crystal	symmetry	case	theory	remark	result	measured
Co-Ni-Sn compound Co2NiSn6	P-3m1	-	PBE	-	mean atomic volume 20.2 A^3/atom	-
vanadium cobalt silicide (VCoSi)	P-62m	-	LDA	doubtful: it includes the strain energy of another functional's geometry	ΔEf -0.61 eV/atom	-
nickel bismuth bromide (Ni2BiBr)	R-3m	at a pressure of 2 GPa	LDA	-	computed electronic band gap 0.00 eV	-
CdCl2-type NiCl2	R-3m	-	LDA (VWN)+U	doubtful	hole effective mass (harmonic mean over directions) 1.337 m0	-
magnesium zinc oxide (MgZnO2)	P3m1	(0001)-plane biaxial strain: -2.25%	PBEsol	-	lowest zone-center optical phonon frequency (negative if imaginary) 119.4 cm-1; average ε∞ 3.765; static refractive index n(0) averaged over directions 1.940	-
aluminum antimonide (AlSb)	-	-	HSE06	-	computed direct gap Eg,dir 2.281 eV	smallest direct gap = 2.39 eV (zincblende, 0 K)
Pb-Sn compound Pb7Sn	P3m1	-	r2SCAN	-	ΔEf 0.17 eV/atom	-
Be12Pt	I4/mmm	-	PBEsol	-	density of electronic states g(E) within roughly 0.4 eV on either side of the Fermi level 0.147 states/eV per atom	-